trigonal ThP2O6F2 (P-3m1, trigonal) by r2SCAN+rVV10 → electron density-of-states effective mass 7.3 m_0, N_c at 300 K 4.9e+20 cm^-3, energy separation between the two lowest conduction bands 0.09 eV, hole effective mass 3.0 m_0, valence-band density-of-states effective mass 2.9 m_0, effective DOS N_v (T = 300 K) 1.3e+20 cm^-3
K2Pr4O2Cl9 (P21/m) by r2SCAN+rVV10 → electron density-of-states effective mass 5.1 m_0, N_c at 300 K 2.9e+20 cm^-3, ΔE to next CB (same spin) 0.00 eV, spin splitting between the conduction band edges 0.00 eV, hole effective mass 7.5 m_0, valence-band density-of-states effective mass 3.2 m_0
monoclinic C14H10Cl2Fe2O4Si (C2/c, monoclinic) by r2SCAN+rVV10 → electron density-of-states effective mass 5.9 m_0, N_c at 300 K 3.6e+20 cm^-3, energy separation between the two lowest conduction bands 0.00 eV, hole effective mass 25 m_0, valence-band density-of-states effective mass 14 m_0, effective DOS N_v (T = 300 K) 1.3e+21 cm^-3
orthorhombic LiCs3P2O7 (C2221, orthorhombic) by DFT (r2SCAN) → electron density-of-states effective mass 0.46 m_0, N_c at 300 K 7.9e+18 cm^-3, energy separation between the two lowest conduction bands 0.58 eV, hole effective mass 12 m_0, valence-band density-of-states effective mass 12 m_0, effective DOS N_v (T = 300 K) 1e+21 cm^-3
trigonal IrInLaO6 (P-31c, trigonal) by DFT (r2SCAN) → electron density-of-states effective mass 4.3 m_0, N_c at 300 K 2.2e+20 cm^-3, ΔE to next CB (same spin) 0.00 eV, hole effective mass 2.8 m_0, valence-band density-of-states effective mass 3.9 m_0, effective DOS N_v (T = 300 K) 1.9e+20 cm^-3
tetragonal AlNi2Hf2Sb (I-42d, tetragonal) by DFT (r2SCAN) → electron density-of-states effective mass 0.94 m_0, N_c at 300 K 2.3e+19 cm^-3, energy separation between the two lowest conduction bands 0.00 eV, hole effective mass 1.3 m_0, valence-band density-of-states effective mass 6.2 m_0, effective DOS N_v (T = 300 K) 3.9e+20 cm^-3
monoclinic PbNaCsS2 (C2/m, monoclinic) by r2SCAN+rVV10 → electron density-of-states effective mass 1.4 m_0, N_c at 300 K 4.2e+19 cm^-3, energy separation between the two lowest conduction bands 0.59 eV, hole effective mass 3.9 m_0, valence-band density-of-states effective mass 8.4 m_0, effective DOS N_v (T = 300 K) 6.1e+20 cm^-3
monoclinic Ag3ScP2O8 (C2/m, monoclinic) by DFT (r2SCAN) → electron density-of-states effective mass 0.63 m_0, N_c at 300 K 1.3e+19 cm^-3, energy separation between the two lowest conduction bands 2.24 eV, hole effective mass 6.5 m_0, valence-band density-of-states effective mass 13 m_0, effective DOS N_v (T = 300 K) 1.2e+21 cm^-3
orthorhombic Sr4SbBr5 (Immm, orthorhombic) by r2SCAN+rVV10 → electron density-of-states effective mass 0.58 m_0, N_c at 300 K 1.1e+19 cm^-3, energy separation between the two lowest conduction bands 0.52 eV, hole effective mass 0.79 m_0, valence-band density-of-states effective mass 1.6 m_0, effective DOS N_v (T = 300 K) 5e+19 cm^-3
orthorhombic Se (P212121, orthorhombic) by r2SCAN+rVV10 → electron density-of-states effective mass 4.3 m_0, N_c at 300 K 2.3e+20 cm^-3, energy separation between the two lowest conduction bands 0.00 eV, hole effective mass 3.8 m_0, valence-band density-of-states effective mass 5.8 m_0, effective DOS N_v (T = 300 K) 3.5e+20 cm^-3; vs lab value: Se (trigonal, P3121): hole mass 1.4 m_e (density-of-states)
monoclinic HoK3Br6 (P21/c, monoclinic) by r2SCAN+rVV10 → electron density-of-states effective mass 6.7 m_0, N_c at 300 K 4.3e+20 cm^-3, energy separation between the two lowest conduction bands 0.00 eV, hole effective mass 15 m_0, valence-band density-of-states effective mass 17 m_0, effective DOS N_v (T = 300 K) 1.8e+21 cm^-3
monoclinic TlCsI4 (P21/c, monoclinic) by r2SCAN+rVV10 → electron density-of-states effective mass 0.85 m_0, N_c at 300 K 2e+19 cm^-3, energy separation between the two lowest conduction bands 0.00 eV, hole effective mass 1.4 m_0, valence-band density-of-states effective mass 3.9 m_0, effective DOS N_v (T = 300 K) 2e+20 cm^-3
monoclinic C2H6N8O3Pb (P21/c, monoclinic) by r2SCAN+rVV10 → electron density-of-states effective mass 5.9 m_0, N_c at 300 K 3.6e+20 cm^-3, energy separation between the two lowest conduction bands 0.00 eV, hole effective mass 8.5 m_0, valence-band density-of-states effective mass 11 m_0, effective DOS N_v (T = 300 K) 8.8e+20 cm^-3
rhombohedral GaZnPS (R3m, rhombohedral) by DFT (r2SCAN) → electron density-of-states effective mass 0.77 m_0, N_c at 300 K 1.7e+19 cm^-3, energy separation between the two lowest conduction bands 0.29 eV, hole effective mass 0.45 m_0, valence-band density-of-states effective mass 1.1 m_0, effective DOS N_v (T = 300 K) 2.9e+19 cm^-3
triclinic C8H5F3N2O (P-1, triclinic) by r2SCAN+rVV10 → electron density-of-states effective mass 11 m_0, N_c at 300 K 8.7e+20 cm^-3, energy separation between the two lowest conduction bands 0.01 eV, hole effective mass 3.5 m_0, valence-band density-of-states effective mass 3.3 m_0, effective DOS N_v (T = 300 K) 1.5e+20 cm^-3
monoclinic Mo5Cs2O16 (C2/c, monoclinic) by DFT (r2SCAN) → electron density-of-states effective mass 7.7 m_0, N_c at 300 K 5.4e+20 cm^-3, energy separation between the two lowest conduction bands 0.00 eV, hole effective mass 5.8 m_0, valence-band density-of-states effective mass 9.6 m_0, effective DOS N_v (T = 300 K) 7.5e+20 cm^-3
monoclinic VCsF5 (C2/c, monoclinic) by r2SCAN+U → electron density-of-states effective mass 22 m_0, N_c at 300 K 2.5e+21 cm^-3, ΔE to next CB (same spin) 0.00 eV, spin splitting between the conduction band edges 0.70 eV, valence-band density-of-states effective mass 22 m_0, effective DOS N_v (T = 300 K) 2.7e+21 cm^-3
monoclinic Ni4O9P2 (P21/c, monoclinic) by r2SCAN+U → electron density-of-states effective mass 23 m_0, N_c at 300 K 2.8e+21 cm^-3, ΔE to next CB (same spin) 0.00 eV, spin splitting between the conduction band edges 0.37 eV, hole effective mass 7.2 m_0, valence-band density-of-states effective mass 4.6 m_0
LiSGaF (GaSrLiF6) by DFT (r2SCAN) → electron density-of-states effective mass 0.59 m_0, N_c at 300 K 1.1e+19 cm^-3, energy separation between the two lowest conduction bands 1.16 eV, hole effective mass 21 m_0, valence-band density-of-states effective mass 36 m_0, effective DOS N_v (T = 300 K) 5.4e+21 cm^-3
cubic Ac2Pb2O7 (Fd-3m, cubic) by DFT (r2SCAN) → electron density-of-states effective mass 0.28 m_0, N_c at 300 K 3.7e+18 cm^-3, energy separation between the two lowest conduction bands 2.70 eV, hole effective mass 2.1 m_0, valence-band density-of-states effective mass 4.8 m_0, effective DOS N_v (T = 300 K) 2.6e+20 cm^-3
triclinic SnMnK2Cl6 (P-1, triclinic) by r2SCAN+U+rVV10 → electron density-of-states effective mass 1.7 m_0, N_c at 300 K 5.7e+19 cm^-3, ΔE to next CB (same spin) 0.23 eV, hole effective mass 1.5 m_0, valence-band density-of-states effective mass 1.7 m_0, effective DOS N_v (T = 300 K) 5.3e+19 cm^-3
monoclinic C15H12ClNO2 (C2, monoclinic) by r2SCAN+rVV10 → electron density-of-states effective mass 4.6 m_0, N_c at 300 K 2.5e+20 cm^-3, energy separation between the two lowest conduction bands 0.01 eV, hole effective mass 32 m_0, valence-band density-of-states effective mass 13 m_0, effective DOS N_v (T = 300 K) 1.2e+21 cm^-3
hexagonal AcH2F (P63/mmc, hexagonal) by DFT (r2SCAN) → electron density-of-states effective mass 2.5 m_0, N_c at 300 K 9.8e+19 cm^-3, energy separation between the two lowest conduction bands 0.62 eV, hole effective mass 0.45 m_0, valence-band density-of-states effective mass 0.48 m_0, effective DOS N_v (T = 300 K) 8.3e+18 cm^-3
monoclinic NpMgAg2S4 (P2/m, monoclinic) by DFT (r2SCAN) → electron density-of-states effective mass 6.4 m_0, N_c at 300 K 4.1e+20 cm^-3, ΔE to next CB (same spin) 0.04 eV, hole effective mass 0.96 m_0, valence-band density-of-states effective mass 1.2 m_0, effective DOS N_v (T = 300 K) 3.2e+19 cm^-3
rhombohedral NaBaScB2O6 (R-3, rhombohedral) by DFT (r2SCAN) → electron density-of-states effective mass 2.2 m_0, N_c at 300 K 7.9e+19 cm^-3, energy separation between the two lowest conduction bands 0.47 eV, hole effective mass 2.1 m_0, valence-band density-of-states effective mass 2.7 m_0, effective DOS N_v (T = 300 K) 1.1e+20 cm^-3
orthorhombic Bi2ScRbCs2 (Ibam, orthorhombic) by r2SCAN+rVV10 → electron density-of-states effective mass 0.36 m_0, N_c at 300 K 5.4e+18 cm^-3, energy separation between the two lowest conduction bands 0.21 eV, hole effective mass 0.70 m_0, valence-band density-of-states effective mass 1.2 m_0, effective DOS N_v (T = 300 K) 3.3e+19 cm^-3
tetragonal Rh2SrF11 (I4/mcm, tetragonal) by DFT (r2SCAN) → electron density-of-states effective mass 15 m_0, N_c at 300 K 1.4e+21 cm^-3, ΔE to next CB (same spin) 0.00 eV, spin splitting between the conduction band edges 1.77 eV, hole effective mass 9.0 m_0, valence-band density-of-states effective mass 10 m_0
tetragonal PbRbI2F (P4/mmm, tetragonal) by r2SCAN+rVV10 → electron density-of-states effective mass 0.92 m_0, N_c at 300 K 2.2e+19 cm^-3, energy separation between the two lowest conduction bands 0.00 eV, hole effective mass 0.20 m_0, valence-band density-of-states effective mass 0.21 m_0, effective DOS N_v (T = 300 K) 2.4e+18 cm^-3
triclinic NaFe2HP2O8 (P-1, triclinic) by r2SCAN+U → electron density-of-states effective mass 0.75 m_0, N_c at 300 K 1.6e+19 cm^-3, ΔE to next CB (same spin) 0.21 eV, spin splitting between the conduction band edges 0.13 eV, valence-band density-of-states effective mass 22 m_0, effective DOS N_v (T = 300 K) 2.5e+21 cm^-3
Ba4AsSe2I (P2/m) by r2SCAN+rVV10 → electron density-of-states effective mass 0.53 m_0, N_c at 300 K 9.7e+18 cm^-3, energy separation between the two lowest conduction bands 1.39 eV, hole effective mass 0.73 m_0, valence-band density-of-states effective mass 1.0 m_0, effective DOS N_v (T = 300 K) 2.7e+19 cm^-3
rhabdophane-type YPO4 by DFT (r2SCAN) → electron density-of-states effective mass 0.74 m_0, N_c at 300 K 1.6e+19 cm^-3, energy separation between the two lowest conduction bands 0.46 eV, hole effective mass 3.5 m_0, valence-band density-of-states effective mass 3.5 m_0, effective DOS N_v (T = 300 K) 1.6e+20 cm^-3
niocalite (NbCa7Si4O17F) by DFT (r2SCAN) → electron density-of-states effective mass 29 m_0, N_c at 300 K 3.8e+21 cm^-3, energy separation between the two lowest conduction bands 0.00 eV, hole effective mass 5.8 m_0, valence-band density-of-states effective mass 8.2 m_0, effective DOS N_v (T = 300 K) 5.9e+20 cm^-3